tetragonal Cd₄SbAsBr₂ in #82 / HSE06 / theoretical minimum vertical band gap 1.374 eV